Computed values

Crystal & Space group & Case & Method & Remark & Result \\
\hline
Pb3SnTe4 & C2/m & -0.5% biaxial strain in the (001) plane & MS2 & - & hole effective mass (harmonic mean over directions) 0.092 m_e \\
Cs2NbO3F & I4mm, No. 107 & on the lattice of Rb2NbO3F & HSE06 & doubtful & average electron effective mass 0.45 m_e \\